DFT results

bare W(110) substrate, ordered monolayer of the thiol C2H6S (R-SH → RS* + ½ H2, R = ethyl), packing density 3.54 molecules/nm², 1 per supercell
functional: r2SCAN+rVV10 on rev-vdW-DF2 geometries
remark: not checked against measurements
reaction energy per molecule (from the uncoated surface and the gas, negative if favourable): -2.72 eV
work function of the uncoated surface: 5.01 eV

structural model 2 of the SiO<sub>2</sub> film on Si<sub>3</sub>N<sub>4</sub>, N atom (bonded to 2 Si at 1.62 to 1.63 Å with an angle of 127°; 0.0 Å from the defect's centre; 5.1 Å into the amorphous Si3N4 from the interface) at an N dangling bond (backed by two Si) (charge -1; 5.1 Å into the amorphous Si3N4 from the interface) in a stack
functional: HSE06 ΔSCF
remark: atoms' shifts narrowly missed their lab check; one small model of the interface
core-level N 1s binding-energy shift (relative to the mean line inside the amorphous Si3N4 without the defect): -2.87 eV

TiB2 (P6/mmm), Mo migration by the vacancy mechanism, on Ti's site, paired with a vacancy of Ti, rich limits set by the pure elements or spontaneous vacancies, ignoring other compounds
functional: RPBE on r2SCAN geometries
remark: the same calculation in r2SCAN missed its lab check; may not be converged with the cell's size; diffusion in real samples may be far faster
activation energy of diffusion with equilibrium vacancies (Ti-rich): 11.42 eV
activation energy of diffusion with equilibrium vacancies (B-rich): 8.32 eV

Si–N bond cleavage by aqueous H<sub>2</sub>PO<sub>4</sub>⁻ in the silicon nitride cluster model Si(NHSiH<sub>3</sub>)<sub>3</sub>-NH<sub>2</sub>, plus 3 explicit H2O, etchant conc. 1 M, proceeding associatively
functional: ωB97M-V/SMD//B3LYP-D4
remark: this method missed its lab check; ωB97M-V's Si-N barriers are far below those from measured etch rates
Gibbs energy barrier at 25 °C (largest rise from the reactants or any minimum reached first): 36.9 kJ/mol
log10 of the Eyring rate per bond in s⁻¹ (25 °C, 1 mol/L of etchant): 6.3
log10 of the second-order Eyring rate constant per bond in L mol⁻¹ s⁻¹ (25 °C, dilute limit): 6.3

reaction TiI4(g) + 3/5 [AlI3]2(g) + 7/2 H2(g) → TiAl(s) + 1/5 AlI3(g) + 7 HI(g)
functional: CCSD(T) with measured sublimation enthalpies and rev-vdW-DF2's formation energy of the solid
reaction enthalpy at 298 K: 6.67 eV

Mg and Hf co-doped wurtzite GaN (25% and 25% of cation sites, respectively), σ = 0, single SQS configuration, Ga<sub>24</sub>Mg<sub>12</sub>Hf<sub>12</sub>N<sub>48</sub>
functional: r2SCAN+rVV10
mean Born effective charge of N (perpendicular to c): -2.71 e
mean Born effective charge of N (along c): -2.92 e

3-hexyne adsorbed on Ru(0001), with a quarter layer of O in hcp hollows (2×2), adsorbed as the whole molecule, 0.99 per square nanometre
functional: r2SCAN+rVV10
shortest bond from adsorbate C to surface Ru: 2.06 Å
shortest bond from adsorbate H to surface Ru: 2.04 Å
largest change in C-C bond length on adsorption: 0.178 Å
largest change in C-H bond length on adsorption: 0.032 Å

CH<sub>3</sub>CHNCH<sub>3</sub>(ads) → CH<sub>3</sub>CNCH<sub>3</sub>(ads) + H(ads) on Al<sub>3</sub>Sc(111) with mixed Al/Sc termination
functional: r2SCAN+rVV10//rev-vdW-DF2
remark: the same calculation in rev-vdW-DF2 missed its lab check
activation barrier from the adsorbed reactant: 0.54 eV
energy of the transition state relative to the gas-phase reactant: -1.39 eV

gaseous OsMe3, name: trimethylosmium
functional: ωB97M-V//ωB97X-D3(BJ)
Os 5d share of the extra electron's orbital in the relaxed anion: 73 %
Os 6s share of the extra electron's orbital in the relaxed anion: 19 %
share of the extra electron's orbital in the relaxed anion that lies outside the free atoms' occupied shells: 4 %
root-mean-square radius of the extra electron's orbital in the relaxed anion: 1.6 Å

β-Si3N4(0001) with 6.0 Si-H and 6.0 NH per nm², reaction Si-H* + SiMe3(NMe2) → Si-NMe2* + SiHMe3 (SiMe3(NMe2) = (dimethylamino)trimethylsilane), 1.50 nm² cell
functional: r2SCAN+rVV10
remark: not checked against measurements
reaction energy (from the separated reactants to the adsorbed products): -0.60 eV
reaction energy (from the separated reactants to the separated products): -0.19 eV
desorption energy of the gaseous product: 0.41 eV

a single Mo adatom on Ta(110) with Cr in a quarter of its top layer
functional: RPBE
remark: the same calculation in r2SCAN+rVV10 missed its lab check on metal adatoms; the added element's arrangement is assumed
adsorption energy from the free atom (negative if bound): -5.129 eV

clean cobalt (0001) surface, reaction BuPO3H2 → O2P(OH)Bu* + H* (by O-H scission; BuPO3H2 = butylphosphonic acid), lateral cell area: 1.47 nm²
functional: r2SCAN+rVV10
Bader charge of the reacting H atom at the transition state: 0.15 e